formula  symmetry  system  functional  remark  isotropic hyperfine coupling constant of ¹⁷⁷Hf [MHz]  ¹⁷⁷Hf anisotropic hyperfine parameter b (A∥ = a + 2b) [MHz]
HfO2  Pca21  N on O's site, charge +2, spin 1/2, on the O site with 3 Hf at a mean 2.10 Å, about C1 symmetry, nucleus: Hf with 7 O at 2.03 to 2.42 Å, 3.22 Å from the atom with the most spin  r2SCAN on HSE06 geometries  the electron may be partly the host's own; the isotropic part lacks core polarization  19.1  2.09